Calculated properties

At the DFT-PBEsol level, Sr2CrF6 (Cmce, #64) shows a D_calc of 4.181 g/cm3, a ⟨dNN⟩ of 2.176 Å, a length of lattice vector a of 16.57 Å, a cell parameter along the b axis of 5.722 Å, a unit-cell parameter c of 5.717 Å and a mean Cr-site bond distance (CN = 4) of 1.950 Å.
According to DFT-r2SCAN, Ba3Ti2O3S4 (P63) has a D_calc of 4.113 g/cm3, a ⟨dNN⟩ of 2.210 Å, a length of lattice vector a of 10.18 Å, a unit-cell parameter c of 6.159 Å and a mean first-shell distance at the Ti site of 2.255 Å.
According to DFT-HSE06, MgCdS2 (P-4m2, #115) has a D_calc of 3.469 g/cm3, a ⟨dNN⟩ of 2.478 Å, a length of lattice vector a of 4.090 Å, a unit-cell parameter c of 5.746 Å and a mean S-site bond distance (CN = 4) of 2.500 Å.
According to r2SCAN+D3(BJ), TaI3Br (C2/m, #12) has a D_calc of 6.144 g/cm3, a ⟨dNN⟩ of 2.688 Å, a length of lattice vector a of 13.16 Å, a cell parameter along the b axis of 7.522 Å, a unit-cell parameter c of 9.333 Å and an interaxial angle β in the conventional cell of 131.3 °.
At the HSE06+D3 level, C16H8Br2P2O2 (P21/c, #14) (remark: doubtful: the cells may differ in a second way, such as a distortion that only some of them made, so their differences needn't come from the stated change) shows a D_calc of 2.093 g/cm3, a ⟨dNN⟩ of 1.266 Å, a length of lattice vector a of 12.26 Å, a cell parameter along the b axis of 4.530 Å, a unit-cell parameter c of 13.93 Å and an interaxial angle β in the conventional cell of 111.3 °.
At the DFT-r2SCAN level, Mn5CoZn4 (P4/mmm) shows a D_calc of 7.146 g/cm3, a ⟨dNN⟩ of 2.603 Å, a length of lattice vector a of 2.991 Å, a unit-cell parameter c of 15.46 Å and a mean first-shell distance at the Mn site of 2.703 Å.
According to DFT-r2SCAN, BaAu2Al2 (C2/m, #12) (at 0.5 GPa) has a D_calc of 8.382 g/cm3, a ⟨dNN⟩ of 2.803 Å and a closest interatomic contact involving gold of 2.619 Å.
At the rev-vdW-DF2 level, Sb2TeSeS (C2/m, #12) shows a D_calc of 5.719 g/cm3, a ⟨dNN⟩ of 2.852 Å, a length of lattice vector a of 19.52 Å, a cell parameter along the b axis of 4.096 Å, a unit-cell parameter c of 7.074 Å and an interaxial angle β in the conventional cell of 98.21 °.
At the DFT-PBEsol level, MnNiSi (Cm) shows a D_calc of 7.224 g/cm3, a ⟨dNN⟩ of 2.328 Å, a length of lattice vector a of 7.326 Å, a cell parameter along the b axis of 3.681 Å, a unit-cell parameter c of 4.931 Å and an interaxial angle β in the conventional cell of 101.5 °.
According to DFT-r2SCAN, Zn2Hg3SSe4 (R3m, #160) has a D_calc of 6.886 g/cm3, a ⟨dNN⟩ of 2.520 Å, a length of lattice vector a of 4.166 Å, a unit-cell parameter c of 52.00 Å and a mean Zn-site bond distance (CN = 4) of 2.483 Å.
According to DFT-r2SCAN, NiCu4Ag4 (I4/mmm, #139) has a D_calc of 9.846 g/cm3, a ⟨dNN⟩ of 2.615 Å, a length of lattice vector a of 8.219 Å, a unit-cell parameter c of 3.717 Å and a mean Ni-site bond distance (CN = 12) of 2.727 Å.
According to DFT-r2SCAN, ScIn2Al2Sb5 (R3m) has a D_calc of 4.715 g/cm3, a ⟨dNN⟩ of 2.750 Å, a length of lattice vector a of 4.521 Å, a unit-cell parameter c of 111.9 Å and a mean Sb-site bond distance (CN = 4) of 2.780 Å.
According to DFT-HSE06, Cs4RbLiO2Se (P4/mmm, #123) has a D_calc of 3.849 g/cm3, a ⟨dNN⟩ of 2.646 Å, a length of lattice vector a of 5.822 Å, a unit-cell parameter c of 9.355 Å and a mean Li-site bond distance (CN = 2) of 1.770 Å.
According to DFT-PBEsol, Au4Mn2Li3 (C2/m) has a D_calc of 11.10 g/cm3, a ⟨dNN⟩ of 2.655 Å, a length of lattice vector a of 12.16 Å, a cell parameter along the b axis of 4.054 Å, a unit-cell parameter c of 5.925 Å and an interaxial angle β in the conventional cell of 109.8 °.
According to DFT-PBEsol, Sr2Fe2BiPN (Cm, #8) has a D_calc of 6.611 g/cm3, a ⟨dNN⟩ of 2.220 Å, a length of lattice vector a of 11.24 Å, a cell parameter along the b axis of 3.983 Å, a unit-cell parameter c of 7.300 Å and an interaxial angle β in the conventional cell of 123.8 °.
According to DFT-r2SCAN, Sc5HfAu4 (P4/mmm, #123) has a D_calc of 9.816 g/cm3, a ⟨dNN⟩ of 2.950 Å, a length of lattice vector a of 3.333 Å, a unit-cell parameter c of 18.14 Å and a mean Au-site bond distance (CN = 8) of 2.924 Å.
According to DFT-PBEsol, Sr2GeO4 (I4/mmm, #139) has a D_calc of 5.723 g/cm3, a ⟨dNN⟩ of 2.069 Å, a length of lattice vector a of 3.837 Å, a unit-cell parameter c of 12.29 Å and a mean Ge-site bond distance (CN = 6) of 1.913 Å.
According to DFT-r2SCAN, YIr2Zn3 (P6/mmm, #191) has a D_calc of 11.12 g/cm3, a ⟨dNN⟩ of 2.656 Å, a length of lattice vector a of 5.264 Å, a unit-cell parameter c of 4.167 Å and a mean Ir-site bond distance (CN = 6) of 2.579 Å.
According to r2SCAN+rVV10, ZrW2SeS5 (Cm, #8) has a D_calc of 6.467 g/cm3, a ⟨dNN⟩ of 2.398 Å, a length of lattice vector a of 5.743 Å, a cell parameter along the b axis of 10.44 Å, a unit-cell parameter c of 5.979 Å and an interaxial angle β in the conventional cell of 90.21 °.
At the DFT-r2SCAN level, CuLi2InF6 (R3, #146) shows a D_calc of 4.583 g/cm3, a ⟨dNN⟩ of 1.971 Å, a length of lattice vector a of 5.254 Å, a unit-cell parameter c of 13.93 Å and a mean Cu-site bond distance (CN = 6) of 2.256 Å.
According to r2SCAN+D3(BJ), TiNbS (P4/nmm, #129) has a D_calc of 5.853 g/cm3, a ⟨dNN⟩ of 2.512 Å, a length of lattice vector a of 3.303 Å, a unit-cell parameter c of 8.986 Å and a mean S-site bond distance (CN = 5) of 2.496 Å.
At the DFT-HSE06 level, AlSbSSe3 (P1, #1) shows a D_calc of 3.840 g/cm3, a ⟨dNN⟩ of 2.346 Å, a length of lattice vector a of 6.044 Å, a cell parameter along the b axis of 6.149 Å, a unit-cell parameter c of 6.443 Å and a mean Sb-site bond distance (CN = 4) of 2.461 Å.
At the DFT-r2SCAN level, In6NP4As (P3m1) shows a D_calc of 5.116 g/cm3, a ⟨dNN⟩ of 2.465 Å, a length of lattice vector a of 4.094 Å, a unit-cell parameter c of 20.16 Å and a mean first-shell distance at the In site of 2.513 Å.
At the DFT-PBEsol level, isoferroplatinum (FePt3) (-1.6% biaxial strain in the (001) plane) (remark: not the ground state) shows a D_calc of 18.82 g/cm3, a ⟨dNN⟩ of 2.683 Å, a shortest bond length from Fe to its first coordination sphere of 2.683 Å, a maximum first-shell Fe–neighbour separation r_max of 2.731 Å and a perpendicular strain ε⊥ along the (001) normal of 1.841 %. In experiments on unstrained FePt3 (isoferroplatinum, Pm-3m), the density is 18.41 g/cm³ (calculated from X-ray cell).
According to DFT-r2SCAN, Mg4Hg2S5Se (P3m1) has a D_calc of 4.205 g/cm3, a ⟨dNN⟩ of 2.486 Å, a length of lattice vector a of 4.109 Å, a unit-cell parameter c of 19.92 Å and a mean Mg-site bond distance (CN = 4) of 2.470 Å.
According to DFT-PBEsol, Na2Cd2PSb (R3m) has a D_calc of 4.821 g/cm3, a ⟨dNN⟩ of 2.787 Å, a length of lattice vector a of 4.698 Å, a unit-cell parameter c of 22.90 Å and a mean Na-site bond distance (CN = 10) of 3.143 Å.
At the DFT-r2SCAN level, Hf3ScGe4Sb4 (Amm2) shows a D_calc of 9.021 g/cm3 and a ⟨dNN⟩ of 2.832 Å.
At the DFT-PBEsol level, Ba3Sc4O9 (R-3, #148) shows a D_calc of 5.388 g/cm3, a ⟨dNN⟩ of 2.185 Å, a length of lattice vector a of 5.757 Å, a unit-cell parameter c of 23.70 Å and a mean first-shell distance at the Sc site of 2.107 Å.
According to DFT-r2SCAN, Y4BiTe3 (Cmmm, #65) has a D_calc of 6.582 g/cm3 and a ⟨dNN⟩ of 3.101 Å.
At the DFT-r2SCAN level, Au7Ge (Fm-3m) shows a D_calc of 17.06 g/cm3, a ⟨dNN⟩ of 2.923 Å, a length of lattice vector a of 8.267 Å and a mean Au-site bond distance (CN = 12) of 2.923 Å.
According to DFT-HSE06, In2Ge2O7 (Fd-3m) (-1.2% uniaxial strain along [110]) has a D_calc of 7.061 g/cm3, a ⟨dNN⟩ of 1.935 Å, a shortest bond length from Ge to its first coordination sphere of 1.858 Å, a maximum first-shell Ge–neighbour separation r_max of 1.895 Å and an average Poisson strain of 0.412 %.
According to DFT-PBEsol, LuScSb (I4/mmm, #139) has a D_calc of 7.962 g/cm3, a ⟨dNN⟩ of 3.011 Å, a length of lattice vector a of 4.237 Å, a unit-cell parameter c of 15.88 Å and a mean Lu-site bond distance (CN = 5) of 3.055 Å.